## HCN adsorbate on the silicon-terminated (10-12) face of TaSi2 already covered by 7.9 additional silicon atoms per square nanometer, 1.53 nm² surface supercell
RPBE//rev-vdW-DF2 results
remark: the same calculation in rev-vdW-DF2 missed its lab check on clean surfaces
adsorption energy (negative if bound): -0.77 eV
change in adsorption energy from the clean surface (positive if weaker): 0.48 eV

## amorphous indium gallium zinc oxide with an atomic ratio of In:Ga:Zn = 5:1:6, In atom (bonded to 5 O; 3.99 Å from the defect) at an O vacancy (charge 0; the missing O was bonded to 2 In and 2 Zn; nearest metals In at 1.7 Å, Zn at 1.7 Å, In at 2.4 Å, Zn at 2.7 Å and Zn at 3.1 Å)
LAK on r²SCAN geometries results
remark: such values missed their lab check, which had only other elements; a learned potential made the glass
quadrupole coupling C_Q of ¹¹⁵In: 114 MHz

## clean GaAs(111)B-2×2, reaction Sb2(g) → Sb2* (adsorption of a growth species), 1.66 nm² cell
RPBE//r²SCAN+rVV10 results
remark: not checked against measurements; a bond of the slab itself opens
adsorption energy (negative if bound): -0.48 eV

## amorphous HfO2 on an amorphous InGaZnO4 substrate, O atom (bonded to 1 Ga at 1.91 Å, 2 Zn at 2.02 to 2.16 Å and 1 Sn at 2.15 Å; bonded to the added Sn; 1.7 Å into the amorphous InGaZnO4 from the interface) at Sn on Ga's site (charge +1; 3.3 Å into the amorphous InGaZnO4 from the interface) in a stack
HSE06 ΔSCF results
remark: atoms' shifts narrowly missed their lab check; one small model of the interface; includes a wider rearrangement of the stack
core-level O 1s binding-energy shift (relative to the same atom without the defect): 1.00 eV

## ordered Hf0.5Zr0.5O2 (Pc), C dopant on an O site complexed with a Sr dopant on a Hf site (C_{O}–Sr_{Hf}), polar orthorhombic phase, Hf and Zr in alternate (001) planes, charge 0, on the O site with 2 Zr at 2.04 to 2.16 Å and 1 Hf at 2.13 Å, atom: Sr with 7 O at 2.26 to 2.87 Å, part of the defect
DFT-r2SCAN results
Bader charge of Sr (ground state): 1.59 e

## AlN (aluminium nitride), Y dopant on an Al site complexed with a N monovacancy (Y_{Al}–V_{N}), charge +2, spin 1/2, about Cs symmetry, nucleus: Al with 4 N at 1.88 to 1.94 Å, 2.95 Å from the atom with the most spin, mean of 2 alike
DD-PBE0 on HSE06 geometries results
quadrupole coupling eQVzz/h of ²⁷Al: 3.95 MHz
net spin on the atom (in its Voronoi cell): 0.004 electrons

## cubic Cu (copper) (Fm-3m), substitutional Mo-Ti pair (both on Cu sites), supercell of 108 sites, pair distance 4.41 Å, ideal sites 4.37 Å apart, 2 shared host neighbours
DFT-r2SCAN results
shortest Ti-Cu distance: 2.56 Å
displacement of Ti off the lattice site: 0.02 Å

## cubic ordered Mg0.75Cd0.25Te (P-43m), F dopant on a Te site (F_{Te}), ordered structure, atoms exchanged with the bulk elements
r²SCAN+rVV10 with HSE06 band edges results
remark: not checked against measurements
formation energy with Fermi level in mid gap: -2.40 eV
most stable charge with Fermi level in mid gap: 1 e

## ferroelectric orthorhombic hafnium dioxide, La dopant on a Hf site complexed with a Mg dopant on a Hf site (La_{Hf}–Mg_{Hf}), most stable geometry for each charge state
DFT-HSE06 results
remark: the pair may not be bound; not checked against measurements
change in formation energy at a hydrostatic volume change of -1.5% (charge -3, Fermi level at the valence band top): 346 meV
change in formation energy at a hydrostatic volume change of +1.5% (charge -3, Fermi level at the valence band top): -333 meV
change in formation energy at -2% biaxial strain in the (001) plane (charge -3, Fermi level at the valence band top): 471 meV
change in formation energy at +2% biaxial strain in the (001) plane (charge -3, Fermi level at the valence band top): -543 meV
change in formation energy at -1% strain under uniaxial stress along [100] (charge -3, Fermi level at the valence band top): 11 meV
change in formation energy at +1% strain under uniaxial stress along [100] (charge -3, Fermi level at the valence band top): -16 meV

## CHCHCCH(O)CH2CH2CCH_ads on rhodium (100)
rev-vdW-DF2 results
remark: this method missed its lab check
formation energy (against CH4(g), H2O(g) and H2(g)): 6.14 eV

## amorphous In-Ga-Zn oxide (In:Ga:Zn = 4:1:1), O atom (bonded to 4 In at 2.07 to 2.37 Å), defect-free, quenched sample 7
DFT-r2SCAN results
remark: such values missed their lab check; a learned potential made the glass
quadrupole coupling C_Q of ¹⁷O: 3.02 MHz
field-gradient asymmetry η: 0.74

## bilayer of MoSiGeN4 (N-Si-N-Mo-N-Ge-N from the bottom) on MoSi2N4 in AbBcBbA CbBaBbC stacking, site letters run upward, cations lowercase and anions uppercase, layers constrained to equal in-plane lattice constants
r²SCAN+rVV10 results
remark: not checked against measurements
energy relative to AbBcBbA BaAcAaB stacking: 43.90 meV per unit cell
interlayer spacing between the facing atomic planes: 3.125 Å
electrostatic potential step (vacuum above minus below): -581.7 mV
interlayer shear mode of rigid layers: 9.3 cm-1
interlayer breathing mode of rigid layers: 30.0 cm-1
electron transfer from the lower layer to the upper: 0.00 ×10¹² cm⁻²

## cubic BeTe (beryllium telluride) (F-43m), (111) intrinsic stacking fault
DFT-r2SCAN results
fault energy: 27.6 mJ/m²
fault energy before relaxation: 29.6 mJ/m²

## amorphous indium gallium zinc oxide with an atomic ratio of In:Ga:Zn = 2:1:3, Zn atom (bonded to 4 O; to 5 O without the defect; 2.18 Å from the defect) at an O vacancy with two H 3.6 and 3.9 Å away (charge +2; as one H on metal and a hydroxyl; the missing O was bonded to 1 In and 3 Zn; the metals nearest to the vacant site are Zn at 1.7 Å, Zn at 2.2 Å, Zn at 2.2 Å, In at 2.5 Å and Zn at 3.0 Å)
LAK on r²SCAN geometries results
remark: such values missed their lab check; a learned potential made the glass
quadrupole coupling C_Q of ⁶⁷Zn: -18.5 MHz

## Bi substituting for Hf in amorphous Hf41Si11N48, arithmetic mean over sites
DFT-r2SCAN results
remark: a learned potential made the glass
Bader charge of Bi: 0.40 e
Bader volume of Bi: 24.5 Å³
magnetic moment of Bi: 0 μB
distance from Bi to its nearest atom: 2.37 Å

## Cs adatom on a free-standing 1H-WSe2 monolayer with two neighbouring V_Se2 column vacancies, top and bottom Se missing in each, at the first-order saddle point of the penetration path
r²SCAN+rVV10 results
deformation energy of the sheet: 1.43 eV

## amorphous indium-gallium oxide (1:2 In:Ga), O atom (bonded to 3 Ga at 1.84 to 1.89 Å), quenched structure 3, no defects
DFT-r2SCAN results
remark: such values missed their lab check; a learned potential made the glass
quadrupole coupling C_Q of ¹⁷O: 6.45 MHz
field-gradient asymmetry η: 0.25

## wurtzite GaN (P63mc), As on N's site next to Fe on Ga's site, charge +1, spin 2, about C3v symmetry
PBEsol on HSE06 geometries results
remark: may be spin-contaminated
net spin on all the As atoms: -0.05 electrons
net spin on all the Fe atoms: 3.13 electrons
net spin on all the Ga atoms: 0.18 electrons
net spin on all the N atoms: 0.74 electrons

## gaseous SiO2, name: silicon dioxide
binary-encounter-Bethe (BEB) theory on G0W0 levels//ωB97X-D3(BJ) results
remark: not checked against measurements
electron energy at the peak of the ionization cross section: 87 eV

## Si(100)-p(2×2) (clean, buckled dimers), Mo atom (in Cl3Mo; bonded to 3 Cl, and to 3 Si of the surface) of reacted MoCl5 (split into Cl3Mo (on Si) and 2 × Cl (on Si)), surface concentration Γ = 0.85 nm⁻²
r²SCAN on r²SCAN+rVV10 geometries results
remark: other products may be lower
Bader charge of Mo (ground state): 0.98 e
Bader charge of Mo (with the core hole, counting its charge): 0.64 e
local spin moment of Mo (ground state): 0.98 μB
local spin moment of Mo (with the core hole): 0.90 μB
adsorbate's gain of Bader electrons with the core hole (which overstates the charge transfer): 0.97

## amorphous gallium-zinc oxide (1:1 Ga:Zn), Zn atom (bonded to 4 O; 3.15 Å from the defect) at interstitial H (charge -1; as H on metal; nearest metals Zn at 1.6 Å, Ga at 1.8 Å, Zn at 2.4 Å, Ga at 3.0 Å and Zn at 3.1 Å)
LAK on r²SCAN geometries results
remark: such values missed their lab check; a learned potential made the glass; usually not the lowest form at this charge
quadrupole coupling C_Q of ⁶⁷Zn: 21.0 MHz

## amorphous Ga-Zn oxide (Ga:Zn = 1:5), Zn atom (bonded to 4 O at 1.91 to 2.02 Å), defect-free, quenched sample 3
HSE06 on r²SCAN geometries results
remark: such values missed their lab check; a learned potential made the glass
quadrupole coupling C_Q of ⁶⁷Zn: 13.7 MHz

## oxidation of SiH(SiH3)(OH)-SiH3 (a cluster analogue of silicon) at its Si-Si linkage by H2O2 plus HF in aqueous media, one-step oxidation mechanism, with 3 additional explicit waters, etchant as a preformed complex at 1 M
r²SCAN-D4/SMD//B3LYP-D4 results
remark: this method missed its lab check
Gibbs energy barrier at 25 °C (largest rise from the reactants or any minimum reached first): 59.9 kJ/mol
log10 of the Eyring rate per bond in s⁻¹ (25 °C, 1 mol/L of preassociated etchant): 2.3

## hydrolysis of the Si-Si bond in SiH2(SiH3)-SiH3 (a cluster model of silicon) in aqueous solution, direct pathway with no adduct intermediate, in pure water, 6 extra water molecules treated explicitly
PBE0-D3(BJ)/SMD//B3LYP-D4 results
remark: this method missed its lab check
Gibbs energy of the reactant complex relative to the separated reactants (25 °C): 21.8 kJ/mol
Gibbs energy of the first transition state relative to the separated reactants (Si-O forms, Si-Si breaks and 2 H transfers, 25 °C): 114.8 kJ/mol
Gibbs energy of the intermediate relative to the separated reactants (with the bond broken and a new group on the center, 25 °C): 107.7 kJ/mol
Gibbs energy of the product complex relative to the separated reactants (25 °C): -24.4 kJ/mol